Computed values

r2SCAN+rVV10 run on S_Te in free-standing monolayer GaTe (remark: not checked against measurements) finished: formation energy when neutral (from α-S and solid Te) = -0.55 eV
r2SCAN+rVV10 run on CH2 substituting for Te in freestanding monolayer 2H-MoTe2 (remark: a lower bound, as the guest's own compounds aren't counted; not checked against measurements) finished: formation energy when neutral (Mo-rich, with C from graphite and H from H2 gas) = 1.19 eV, formation energy when neutral (Te-rich, with C from graphite and H from H2 gas) = 1.53 eV